HSE03 run on CsI, (001)-oriented slab, t ≈ 8 Å, outermost Cs atoms replaced with Tl finished: ionization energy = 6.2 eV
DFT-PBE run on GaInNAs (space group P3m1), (11-20)-oriented surface, d_slab = 7.1 Å finished: ionization energy = 4.5 eV